amorphous InGaZnO4 of low density (5.53 g/cm³), 24 Zn atoms, defect-free, quenched sample 7; DFT (r2SCAN) (remark: not checked against measurements; a learned potential made the glass); mean initial-state Zn 1s BE shift of the 21 atoms with 4 O nearest neighbors (vs. the overall Zn mean) 0.01 eV; mean initial-state Zn 1s BE shift of the 3 atoms with 5 O nearest neighbors (vs. the overall Zn mean) -0.07 eV